First-principles data

Compound & Space group & Functional & E$_{f}$ [eV atom⁻¹] & expt. \\
\hline
AmYbO$_{4}$ & #166 & DFT-r2SCAN & -3.02 & - \\
Zn$_{5}$Cu$_{2}$Ba & #71 & DFT-r2SCAN & -0.10 & - \\
SrRhAs2 & Cmcm & DFT-r2SCAN & -0.91 & - \\
NaYCr2O8 & I-4m2 & DFT-r2SCAN & -2.40 & - \\
KVC$_{2}$O$_{6}$ & #2 & r²SCAN+U & -1.97 & - \\
Zn$_{2}$Au$_{4}$Sr$_{3}$ & #12 & DFT-r2SCAN & -0.69 & - \\
YIrZn & Cmcm & DFT-r2SCAN & -0.73 & - \\
Li$_{7}$H$_{5}$O & #63 & DFT-r2SCAN & -0.77 & - \\
Zr$_{4}$FeSe$_{8}$ & #12 & DFT-r2SCAN & -1.41 & - \\
Sc12Co6Al & Im-3 & DFT-r2SCAN & -0.19 & - \\
Mg$_{2}$Ca & #194 & DFT-r2SCAN & -0.13 & formation enthalpy = -38.911 kJ/mol (298 K) \\
SnLaSr$_{2}$O & #123 & r²SCAN+rVV10 & -1.66 & - \\
V & #223 & DFT-r2SCAN & 0.04 & - \\
BiSn$_{2}$In$_{6}$ & #15 & DFT-r2SCAN & 0.05 & - \\
Au$_{3}$V$_{12}$Si & #47 & DFT-r2SCAN & -0.21 & - \\
Ca$_{2}$C & #123 & DFT-r2SCAN & -0.07 & - \\
La$_{3}$AsO$_{3}$ & #12 & DFT-r2SCAN & -3.13 & - \\
Cu$_{2}$CdSe$_{2}$O$_{6}$Cl$_{2}$ & #15 & r²SCAN+U & -1.00 & - \\
Cu$_{2}$Mg$_{2}$Sr & #139 & DFT-r2SCAN & -0.05 & - \\
Zr3BiTe & P21/m & r²SCAN+rVV10 & -0.68 & - \\
Sn$_{2}$HgCa$_{4}$ & #166 & DFT-r2SCAN & -0.74 & - \\
NiPtBi4 & P21/c & r²SCAN+rVV10 & -0.11 & - \\
InRh$_{2}$As & #14 & DFT-r2SCAN & -0.54 & - \\
PdNi$_{3}$TiZr$_{2}$As$_{4}$ & #6 & DFT-r2SCAN & -0.83 & - \\
Cs2TlVI6 & C2/m & r²SCAN+U+rVV10 & -1.08 & - \\
Mn5Si & Amm2 & DFT-r2SCAN & -0.14 & - \\
Ir$_{4}$Pu$_{3}$P$_{4}$ & #71 & DFT-r2SCAN & -1.11 & - \\
V$_{6}$Mg$_{2}$Cu$_{4}$O$_{21}$ & #1 & r²SCAN+U & -2.09 & - \\
SnIn$_{2}$Cu$_{2}$ & #15 & DFT-r2SCAN & 0.05 & - \\
RbSc(AsO4)F & Pna21 & DFT-r2SCAN & -2.66 & - \\
Cu4Ag2Au5 & C2/m & DFT-r2SCAN & -0.01 & - \\
N$_{2}$TeSe$_{2}$ & #12 & r²SCAN+rVV10 & 0.01 & - \\